Calculated properties

With r2SCAN+rVV10, for its lowest face, we obtain for monoclinic Na2Si7As6 (#12) a surface energy of 0.31 J/m² and an ionisation energy of the face of 4.96 eV.